{"formula": "AuBi2Sn (100)", "sg": "No. 59", "case": "thickness t = 7.8 Å", "xc": "mBEEF", "work function [eV]": 4.5}
{"formula": "Li2TlAlSe4", "sg": "I-4", "xc": "HISS", "computed largest gap near E_F [eV]": 2.749, "computed electronic gap between occupied and empty levels [eV]": 2.749}
{"formula": "TaNbP2", "sg": "Pc", "case": "(010) surface, 14.1 Å film", "xc": "PBEsol", "γ_surf [J/m2]": 2.6}
{"formula": "CGaMo2 MAX phase (10-10)", "case": "thickness t = 5.3 Å", "xc": "PBEsol", "average DOS within approximately ±0.2 eV of the Fermi level [states/eV per atom]": 1.025}
{"formula": "FePd5", "case": "(010) slab, thickness ≈ 11 Å, Ni substituted for the outermost Pd", "xc": "HSE06", "remark": "doubtful: the result may owe much to the strain of another method's geometry", "work function [eV]": 3.8}
{"formula": "Cu2PdSc2 (110)", "sg": "No. 139", "case": "thickness t = 11.6 Å", "xc": "HSE06", "average DOS within approximately ±0.2 eV of the Fermi level [states/eV per atom]": 0.470}
{"formula": "Al2Au4CuMg (10-10)", "sg": "No. 166", "case": "thickness t = 5.1 Å", "xc": "PBEsol", "remark": "doubtful: the cells may differ in a second way, such as a distortion that only some of them made, so their differences needn't come from the stated change", "γ_surf [J/m2]": 0.9}
{"formula": "Co2Ni3Pd", "sg": "No. 12", "xc": "PBEsol", "total magnetic moment per atom [μB per atom]": 1.0}